Calculated properties

Methoxo(methyl)bis(methylcyclopentadienyl)hafnium adsorbed on a full inhibitor layer of butylphosphonic acid (bound by BuPO3H2 → PC4H10O3* + ½ H2; 5.4 per nm²), less one molecule per cell, on bare W(110) (1.48 nm² cell) was studied in transition-state theory on r²SCAN+rVV10 (remark: not checked against measurements; the reference layer relaxed to a lower form; with estimated vibrations), where its lg(k_des/s⁻¹), molecular desorption, T = 150 °C equals 12.4.
Tricarbonyl(trimethylenemethane)ruthenium adsorbed on a full inhibitor layer of benzotriazole (bound by benzotriazole + NH2* → C6H4N3* + NH3; 3.4 per nm²) on NH₂/NH-terminated amorphous Si₃N₄ (4.3 NH₂/nm², 4.3 NH/nm²) (1.16 nm² cell) was studied in transition-state theory on rev-vdW-DF2//r²SCAN+rVV10 (remark: not checked against measurements; one patch of a glass that a learned potential made; the slab has a lower form; with estimated vibrations), where its lg(k_des/s⁻¹), molecular desorption, T = 150 °C equals 12.8.
Within transition-state theory on ωB97M-V//r²SCAN+rVV10, H2 adsorbed on H/Si(100)-(2×1) at one H per dimer atom (1.18 nm² cell) (remark: not checked against measurements) is found to have a lg(k_des/s⁻¹), molecular desorption, T = 150 °C of 12.5, a lg(k_des/s⁻¹), molecular desorption, T = 250 °C of 12.5, a lg(k_des/s⁻¹), molecular desorption, T = 350 °C of 12.5 and a lg(k_des/s⁻¹), molecular desorption, T = 450 °C of 12.4.
Bis(diethylamino)silane adsorbed on a full inhibitor layer of (dimethylamino)trimethylsilane (bound by SiMe3(NMe2) + H* → SiC3H9* + C2H7N; 2.8 per nm²), less one molecule per cell, on amorphous SiO₂ with 4.1 OH per 100 Å² of surface (1.45 nm² cell) was studied in transition-state theory on HSE06-D3(BJ)//r²SCAN+rVV10 (remark: not checked against measurements; one patch of a glass that a learned potential made; the slab has a lower form; with estimated vibrations), where its lg(k_des/s⁻¹), molecular desorption, T = 150 °C equals 11.3 and its lg(k_des/s⁻¹), molecular desorption, T = 250 °C equals 12.8.
Within transition-state theory on r²SCAN+rVV10, (cyclopentadienyl)tris(dimethylamido)hafnium adsorbed on a full inhibitor layer of methanesulfonic acid (bound by MeSO3H → CH3SO3* + ½ H2; 5.4 per nm²) on clean Cu(111) surface (1.48 nm² cell) (remark: not checked against measurements; the reference layer relaxed to a lower form; with estimated vibrations) is found to have a lg(k_des/s⁻¹), molecular desorption, T = 150 °C of 11.6.
Tetrakis(dimethylamido)molybdenum adsorbed on a full inhibitor layer of aniline (bound by aniline + OH* → C6H6N* + H2O; 4.5 per nm²) on amorphous Al₂O₃ with 7.2 OH per 100 Å² of surface (1.11 nm² cell) was studied in transition-state theory on HSE06-D3(BJ)//r²SCAN+rVV10 (remark: not checked against measurements; one patch of a glass that a learned potential made; the slab has a lower form; with estimated vibrations), where its lg(k_des/s⁻¹), molecular desorption, T = 150 °C equals 11.5 and its lg(k_des/s⁻¹), molecular desorption, T = 250 °C equals 12.9.